Within HSE, ZrLiKS3 (P21/m, #11) is found to have a calculated minimum direct energy gap of 2.43 eV and a calculated band gap with SOC of 2.40 eV.
LuTeO3F (P21/m, #11) was studied in r²SCAN, where its electron density-of-states effective mass equals 1.8 m0, its NC (300 K) equals 5.9e+19 cm^-3, its energy difference between the first and second conduction bands equals 1.54 eV, its hole eff. mass equals 2.1 m0, its mdh* equals 6.3 m0 and its effective density of states in the valence band at room temperature equals 4e+20 cm^-3.